First-principles data

r2SCAN-D4/SMD//B3LYP-D4 with no outer waters and a literature proton hydration energy predicts that the formation of [Fe(C$_3$H$_2$O$_4$)(H$_2$O)$_4$]⁺(aq) from [Fe(C$_3$H$_3$O$_4$)(H$_2$O)$_5$]²⁺(aq) with release of H⁺ and H$_2$O into solution (ligand, in any protonation state: malonate) (remark: the same calculation in ωB97M-V/SMD missed its lab check; the method's mean absolute error on like measurements is 4.0 log units) has a pKa at 25 °C of -5.9.
ωB97M-V/SMD//B3LYP-D4 with 12 explicit outer waters plus a DLPNO-CCSD(T) correction found without them predicts that the aqueous acid–base equilibrium [Ge(C$_2$H$_3$O$_2$)(OH)$_3$(H$_2$O)] ⇌ H⁺ + [Ge(C$_2$H$_3$O$_2$)(OH)$_4$]⁻ (ligand, in any protonation state: acetate) (remark: the same calculation in ωB97M-V/SMD missed its lab check; the method's mean absolute error on like measurements is 1.9 log units) has a pKa at 25 °C of 3.3.
PBE0-D3(BJ)/SMD//B3LYP-D4 with no outer waters and a literature proton hydration energy gives NbO(C$_2$H$_3$O$_2$)(OH)$_2$(H$_2$O)(aq) + H$_2$O = NbO(C$_2$H$_3$O$_2$)(OH)$_3$(H$_2$O)⁻ + H⁺ (ligand, in any protonation state: acetate) (remark: the same calculation in ωB97M-V/SMD missed its lab check; the method's mean absolute error on like measurements is 4.1 log units) a pKa at 25 °C of 6.2.
ωB97M-V/SMD//B3LYP-D4 with no outer waters and a literature proton hydration energy predicts that the aqueous equilibrium [Zn(C6H5O7)(H2O)3]⁻ ⇌ [Zn(C6H5O7)(OH)(H2O)]²⁻ + H2O + H⁺ (ligand, in any protonation state: citrate) (remark: this method missed its lab check; the method's mean absolute error on like measurements is 4.1 log units) has a pKa at 25 °C of 9.2 and a standard Gibbs energy of reaction at 25 °C of 52.7 kJ/mol.
PBE0-D3(BJ)/SMD//B3LYP-D4 with 12 explicit outer waters gives [In(H$_2$PO$_4$)(H$_2$O)$_5$]²⁺(aq) ⇌ [In(HPO$_4$)(H$_2$O)$_5$]⁺(aq) + H⁺(aq) (ligand, in any protonation state: phosphate) (remark: the same calculation in ωB97M-V/SMD missed its lab check; the method's mean absolute error on like measurements is 2.2 log units) a pKa at 25 °C of -0.9.
r2SCAN-D4/SMD//B3LYP-D4 with 12 explicit outer waters predicts that the formation of [Ce(C$_2$H$_3$O$_2$)(OH)(H$_2$O)$_5$]⁺(aq) from [Ce(C$_2$H$_3$O$_2$)(H$_2$O)$_7$]²⁺(aq) with release of H⁺ and H$_2$O into solution (ligand, in any protonation state: acetate) (remark: the same calculation in ωB97M-V/SMD missed its lab check; the method's mean absolute error on like measurements is 2.6 log units; Ce's f orbital was held fixed, which can move it by several kJ/mol) has a pKa at 25 °C of 4.5.
DLPNO-CCSD(T)/CBS//B3LYP-D4 plus ωB97M-V/SMD solvation with no outer waters and a literature proton hydration energy predicts that the acid dissociation [Pb(NO$_3$)(H$_2$O)$_4$]⁺(aq) ⇌ [Pb(NO$_3$)(OH)(H$_2$O)$_2$](aq) + H$_2$O + H⁺(aq) (ligand, in any protonation state: nitrate) (remark: the same calculation in ωB97M-V/SMD missed its lab check; the method's mean absolute error on like measurements is 4.4 log units) has a pKa at 25 °C of 4.2.
PBE0-D3(BJ)/SMD//B3LYP-D4 with no outer waters and a literature proton hydration energy predicts that the aqueous equilibrium HI ⇌ I⁻ + H⁺ (remark: the same calculation in ωB97M-V/SMD missed its lab check; the method's mean absolute error on like measurements is 3.8 log units) has a pKa at 25 °C of -7.2.
DLPNO-CCSD(T)/CBS//B3LYP-D4 plus ωB97M-V/SMD solvation with no outer waters and a literature proton hydration energy predicts that the aqueous equilibrium [Hg(H2O)6]²⁺ ⇌ [Hg(OH)(H2O)2]⁺ + 3 H2O + H⁺ (remark: the same calculation in ωB97M-V/SMD missed its lab check; the method's mean absolute error on like measurements is 4.4 log units) has a pKa at 25 °C of -4.7.
ωB97M-V/SMD//B3LYP-D4 with 12 explicit outer waters predicts that the aqueous acid–base equilibrium [Te(OH)$_6$] ⇌ H⁺ + [TeO(OH)$_5$]⁻ (remark: this method missed its lab check; the method's mean absolute error on like measurements is 1.6 log units) has a pKa at 25 °C of 6.3 and a standard Gibbs energy of reaction at 25 °C of 36.2 kJ/mol.
r2SCAN-D4/SMD//B3LYP-D4 with 12 explicit outer waters predicts that the aqueous acid–base equilibrium [HfCl$_2$(OH)$_2$(H$_2$O)$_2$] ⇌ H⁺ + [HfCl$_2$(OH)$_3$(H$_2$O)]⁻ (remark: the same calculation in ωB97M-V/SMD missed its lab check; the method's mean absolute error on like measurements is 2.6 log units) has a pKa at 25 °C of 2.1.
ωB97M-V/SMD//B3LYP-D4 with 12 explicit outer waters gives the acid dissociation [FeF$_2$(H$_2$O)$_4$]⁺ ⇌ [FeF$_2$(OH)(H$_2$O)$_3$] + H⁺ in water (remark: this method missed its lab check; the method's mean absolute error on like measurements is 1.6 log units) a pKa at 25 °C of 4.2 and a standard Gibbs energy of reaction at 25 °C of 23.7 kJ/mol.
r2SCAN-D4/SMD//B3LYP-D4 with no outer waters and a literature proton hydration energy gives the aqueous acid–base equilibrium [Ni(C$_2$H$_6$O$_7$P$_2$)(H$_2$O)$_4$] ⇌ H⁺ + [Ni(C$_2$H$_5$O$_7$P$_2$)(H$_2$O)$_4$]⁻ (ligand, in any protonation state: 1-hydroxyethane-1,1-diphosphonate) (remark: the same calculation in ωB97M-V/SMD missed its lab check; the method's mean absolute error on like measurements is 4.0 log units) a pKa at 25 °C of 6.2.
r2SCAN-D4/SMD//B3LYP-D4 with 12 explicit outer waters predicts that the aqueous acid–base equilibrium [Nb(C$_6$H$_6$O$_7$)(OH)$_3$] ⇌ H⁺ + [Nb(C$_6$H$_5$O$_7$)(OH)$_3$]⁻ (ligand, in any protonation state: citrate) (remark: the same calculation in ωB97M-V/SMD missed its lab check; the method's mean absolute error on like measurements is 2.6 log units) has a pKa at 25 °C of -0.3.
PBE0-D3(BJ)/SMD//B3LYP-D4 with no outer waters and a literature proton hydration energy gives [Ni(C$_2$H$_5$O$_7$P$_2$)(H$_2$O)$_4$]⁻ = [Ni(C$_2$H$_4$O$_7$P$_2$)(H$_2$O)$_4$]²⁻ + H⁺ (aqueous) (ligand, in any protonation state: 1-hydroxyethane-1,1-diphosphonate) (remark: the same calculation in ωB97M-V/SMD missed its lab check; the method's mean absolute error on like measurements is 4.1 log units) a pKa at 25 °C of 11.1.
ωB97M-V/SMD//B3LYP-D4 with no outer waters and a literature proton hydration energy gives the dissociation of C$_4$H$_7$NO$_4$ into H⁺ and C$_4$H$_6$NO$_4$⁻ in aqueous solution (ligand, in any protonation state: L-aspartate) (remark: this method missed its lab check; the method's mean absolute error on like measurements is 3.0 log units) a pKa at 25 °C of 4.7 and a standard Gibbs energy of reaction at 25 °C of 27.0 kJ/mol.